Computed values

Task: estimate the AM05 result for LuPd$_{2}$Ag in C2/m.
Answer: density of states within about 0.4 eV of the Fermi energy 0.400 states/eV per atom

Q: What does HSE give for TiMoSi in Ima2?
A: The density of states within about 0.4 eV of the Fermi energy is 0.507 states/eV per atom, the isotropic shear modulus μ (Hill approximation) is 115.7 GPa, the isotropic Young's modulus in the Voigt–Reuss–Hill (VRH) scheme is 293.1 GPa, the maximum phonon frequency at Γ (simulation cell) is 478.8 1/cm, the Ti$_{2}$Si–Mo$_{2}$Si mixing energy (I4/mcm endmembers as reference) is -66.36 meV per atom and the ν$_{H}$ is 0.267.

Q: What does GGA-PBEsol give for La$_{2}$YCd$_{3}$ in P$\bar{3}$m1?
A: The density of states within about 0.4 eV of the Fermi energy is 1.058 states/eV per atom and the LaCd–YCd mixing energy (Pm$\bar{3}$m endmembers as reference) is 17.66 meV per atom.

Q: What does r²SCAN give for In$_{3}$Ga$_{3}$N$_{5}$As in P3m1?
A: The density of states within about 0.4 eV of the Fermi energy is 0.145 states/eV per atom.